DFT results

crystal	space group	system	method	remark	result
ordered TiSi0.5Ge0.5	#47	-	DFT (PBE)	-	V/N 15 Å3/atom
TaWSiGe	#25	1/1 SL	DFT (PBEsol)	-	density of electronic states g(E) within roughly 0.4 eV on either side of the Fermi level 0.490 states/eV per atom
LuTlPI	-	2D sheet, bilayer, 0° twist, Tl atop Lu	HSE06 hybrid DFT	doubtful: the run may have ended in a false, metastable or unconverged electronic or spin state	theoretical smallest direct gap 2.619 eV
ordered InGa0.5Al0.5O3	#146	-	vdW-DF-cx	-	average electron effective mass 0.22 mₑ
ordered W0.5Mo0.5SeS	#187	4/4 SL	PBE+D3(BJ)	-	bulk modulus B0 61 GPa
GeBiSbS4	-	sheet, two layers, parallel, S over S	rev-vdW-DF2	doubtful	vacuum work function 6.3 eV
SnS2	-	2D sheet	HSE06+D3(BJ)	-	EA 4.9 eV
B2 LiMg	Pm-3m	-	SevenNet-0 (machine-learned potential)	-	bulk modulus B0 28 GPa